DFT results

HSE06 hybrid DFT predicts that CsYMgSe₃ (space group Cmcm) has a calculated band gap of 3.31 eV.
HSE06 hybrid DFT gives Lu₂Os₂O₇ pyrochlore a calculated band gap of 1.33 eV.